## Al$_{10}$CrW (P312), germanium incorporated on the aluminum sublattice (Ge$_{Al}$) (site 2 of 5), site fraction 1/30
r2SCAN results
electronic density of states near the Fermi level (within about 0.4 eV): 0.237 states/eV per atom

## orthorhombic PdS$_2$, sheet, 2-layer stack
rVV10 results
nearest-neighbor distance averaged over all atoms: 2.203 Å
z$_{max}$ − z$_{min}$ of the atomic positions: 5.118 Å
average interlayer distance d: 3.804 Å

## InAl$_3$PAs$_3$ (Amm2), neutral phosphorus-on-aluminum antisite defect (P$_{Al}$) (next to 4 As), simulation box of 32 atoms
PBEsol results
average outward displacement of the defect's nearest neighbors: 0.048 Å
max. displacement of host atoms: 0.092 Å

## ferroelectric orthorhombic HfO$_2$, (100)-oriented surface, 7.8 Å slab
PBEsol results
E$_{vac}$ − E$_{VBM}$: 3.9 eV